Task: estimate the WC result for hcp cadmium (at 2 GPa).
Answer: electronic DOS in a window of about ±0.2 eV centered on the Fermi energy 0.220 states/eV per atom and average Fermi velocity 14.22 10⁵ m/s

Q: What does WC give for ScCuSn (F-43m)?
A: The electronic DOS in a window of about ±0.2 eV centered on the Fermi energy is 0.174 states/eV per atom and the average Fermi velocity is 3.889 10⁵ m/s.

Task: estimate the DFT-r2SCAN result for hexagonal TaW$_2$CN$_2$ (P-6m2).
Answer: electronic DOS in a window of about ±0.2 eV centered on the Fermi energy 0.294 states/eV per atom

Task: estimate the DFT-r2SCAN result for GaAl2PN4 (I-42m).
Answer: electronic DOS in a window of about ±0.2 eV centered on the Fermi energy 0.120 states/eV per atom